First-principles data

crystal	symmetry	functional	net spin moment [μ_B/atom]
NaTlReBr6	P-31c	r²SCAN+rVV10	0.00
Ca6Mg2N (calcium magnesium nitride)	Fm-3m	r2SCAN meta-GGA	0.11
Cs2Cu2CrS4 (cesium copper chromium sulfide)	P42/mcm	r2SCAN meta-GGA	0.22
CuZn(SO4)2	P21/c	r2SCAN meta-GGA	0.00